Computed values

rev-vdW-DF2//r²SCAN+rVV10 gives tricarbonyl(trimethylenemethane)ruthenium adsorbed on a full inhibitor layer of acetylacetone (enol) (bound by Hacac + OH* → C5H7O2* + H2O; 2.8 per nm²), less one molecule per cell, on Cu2O(100) with a bridging OH density of 5.6 nm⁻², as a model of the native oxide on Cu (supercell area of 1.43 nm²) (remark: not checked against measurements) an E_ads of the molecule (negative = bound) of -0.52 eV.
transition-state theory on r²SCAN+rVV10 gives the reaction Si-CH3 + H2 → Si-H + CH4 of one molecule with one Si-CH3 bond in carbon-doped oxide (SiCOH) with two CH3 for every three Si (amorphous Si27C18O45H54 model) (one typical bond, r = 1.83 Å, θ(Si–C–X) = 109°/110°/113°, nearest neighbors of attacked Si: 3 O and 1 C, of leaving C: 3 H and 1 Si) (remark: not checked against measurements; the glass is a bond-switching model; other bonds change too; no tunnelling or back reaction) a log10 of the attempt frequency in s⁻¹ at 900 °C, including the zero-point energy factor of 8.3.
rev-vdW-DF2 predicts that c-[C(CH2CH3)CH2CH2CH2CH2] adsorbed on RuAl(100) with Al termination (remark: this method missed its lab check) has an E_f (vs. CH4(g), H2(g)) of 4.51 eV.
r²SCAN+rVV10 predicts that a surface O atom (bonded to H and Si, and to La of the adsorbate; level with the adsorbate-free surface's top heavy atom) beside the adsorbed product of the step La-O-H* + Hf(NMe2)4 → La-O-Hf(NMe2)3* + HNMe2 (earlier: LaCp3 binds at O-H and loses Cp as CpH, then H2O replaces the grafted group's Cp with OH, releasing CpH (twice)) on α-cristobalite SiO2(101) slab with single (Q3) silanols at a coverage of 4.9 nm⁻² (surface coverage 0.61 nm⁻²) (remark: the product may have lower forms) has a length of the O–H bond of 0.97 Å, a length of the O–Si bond of 1.65 Å and a d(O–La_ads) of 2.76 Å.
r²SCAN+rVV10 gives the reaction C2H5S2* → C2H4S + S* + H* at a full inhibitor layer of 1,2-ethanedithiol (bound by ethanedithiol + NH2* → C2H5S2* + NH3; 3.4 per nm²) on a-Si3N4 slab terminated by NH2 (4.3 nm⁻²) and NH (4.3 nm⁻²) (supercell area of 1.16 nm²) (remark: this method missed its lab check on layers' densities and losses; its edge-sharing tetrahedra may be unusually reactive; one patch of a glass that a learned potential made; other bonds change too; the reference surface relaxed to a lower form; the slab has a lower form) an activation energy barrier of 2.20 eV, a ΔEr (products adsorbed on the surface) of 0.96 eV, an overall reaction energy to the desorbed, non-interacting products of 1.54 eV and an E_des of the gaseous product of 0.58 eV.
optB88-vdW//rev-vdW-DF2 predicts that the surface step Pt(CH3)* + H* → Pt* + CH4* on the Pt(111) surface (remark: the same calculation in rev-vdW-DF2 missed its lab check; the saddle is only one stage's, and another may be higher; DFT didn't follow the whole path) has an activation barrier with respect to the separately adsorbed reactants of 0.42 eV.
rev-vdW-DF2 gives an ordered monolayer of the carboxylic acid C19H38O2 (R-COOH → RCOO* + H*, R = octadecyl, H* on a surface anion) on bare m-HfO2(001) surface (molecular coverage 3.79 nm⁻², 1 per periodic cell) (remark: includes a rearrangement of the surface) a number of gauche dihedrals in the tail chains of 0 per cell, an average number of molecule–surface bonds of 3 per molecule and a mean O_ads–Hf_surf bond length of 2.34 Å.
r2SCAN predicts that an O atom (bonded to 3 Ga; to 4 Ga without the defect; 3.98 Å from the defect) at interstitial H (charge -1; as a hydroxyl; nearest metals Ga at 2.3 Å, Ga at 2.4 Å, Ga at 2.4 Å, Ga at 2.9 Å and Ga at 3.0 Å) in gallium zinc oxide (amorphous, 5 Ga per 1 Zn) (remark: not checked against measurements; a learned potential made the glass; metals trap two of the electrons, and in HSE06 such forms are almost never as stable as charge +1; without the cell's charged background, about 0.2 eV higher per unit of positive charge; with the core hole its sign may differ) has an initial-state contribution to the O 1s binding energy shift from the average over O atoms in the defect-free film of -0.11 eV and an O 1s binding energy shift in the initial-state approximation, relative to the same atom without the defect of -0.38 eV.
ωB97M-V/SMD//B3LYP-D4 with 12 explicit outer waters gives [SiF3(OH)2]- in aqueous media (singlet trigonal-bipyramidal complex) a total IAO charge of the explicit outer hydration shell of -0.14 e.
RPBE predicts that Co5/Rh(111) (most stable configuration found, no reaction with the surface) (remark: the same calculation in r2SCAN+rVV10 missed its lab check; the program warned about an electronic state) has an energy to remove one atom from the cluster as an isolated adatom of 0.85 eV.
PBE0-D3(BJ)//ωB97X-D3(BJ) predicts that the loss of O⁻ from O3 on gas-phase electron attachment to leave neutral O2 (parent molecule: ozone) (remark: not checked against measurements) has a thermochemical threshold Eth(0 K) of -0.67 eV.
r²SCAN+rVV10 on r²SCAN geometries predicts that one impact of a neutral 50 eV Ar atom on adsorbate-free buckled-dimer Si(100)-p(2×2) surface (incident at 75° from the normal, on a line that passes 1.56 Å from Si at the top and 1.55 Å from Si 0.7 Å below the top, slab at 0 K) (remark: not checked against measurements; one trajectory, not a mean; too near zero to tell its sign) has a net energy change of the relaxed slab plus any departed species at rest, relative to the pristine slab and the free projectile of -0.05 eV.
LAK on r²SCAN geometries gives an O atom (bonded to 1 In, 1 Ga and 1 Zn; 2.62 Å from the defect) at an O vacancy holding two H (charge 0; as two H on metals; the missing O was bonded to 2 In, 1 Ga and 1 Zn; nearest metals Ga at 1.7 Å, Zn at 2.1 Å, In at 2.5 Å, In at 2.8 Å and Ga at 2.9 Å) in low-density non-crystalline InGaZnO4 (mass density 5.53 g/cm³) (remark: such values missed their lab check; a learned potential made the glass) a C_Q(¹⁷O) of 4.43 MHz.
r²SCAN+rVV10 predicts that the reaction Si-H* + Ru(EtCp)2 → Si-Ru(EtCp)* + EtCpH (Ru(EtCp)2 = bis(ethylcyclopentadienyl)ruthenium) on H-passivated 4H-SiC(0001) with one H atom per top-layer Si (supercell area of 0.98 nm²) (remark: this method missed its lab check on barriers; a lower path may exist; on the hexagonally stacked one of this polytype's two terraces; the saddle covers only part of the step; the saddle may be that of another motion) has a transition-state energy relative to the separated reactants of 2.76 eV.
transition-state theory on HSE06-D3(BJ)//r²SCAN+rVV10 gives the reaction C4H12NSi* + H2O → C4H13NOSi + H* at a full inhibitor layer of bis(dimethylamino)dimethylsilane (bound by SiMe2(NMe2)2 + H* → SiC4H12N* + C2H7N; 2.0 per nm²) on amorphous TiO2 with 4.1 OH per nm² (1.46 nm² cell, gas at 10 Pa) (remark: r2SCAN+rVV10 missed its lab check on layers' densities and losses; one patch of a glass that a learned potential made; the loss may only thin the layer; with estimated vibrations) a base-10 logarithm of the per-site net rate in s⁻¹ at 150 °C, assuming no competing reactions of -7.3, a base-10 logarithm of the per-site net rate in s⁻¹ at 250 °C, assuming no competing reactions of -6.0, a base-10 logarithm of the per-site net rate in s⁻¹ at 350 °C, assuming no competing reactions of -5.1 and a base-10 logarithm of the per-site net rate in s⁻¹ at 450 °C, assuming no competing reactions of -4.4.
RPBE//rev-vdW-DF2 predicts that NO-covered Ru(10-11) (A = 0.93 nm²) (remark: a forced packing, past saturation) has a ΔE_ads per adsorbate (mean, 16.2 nm^-2, negative = exothermic) of -1.21 eV.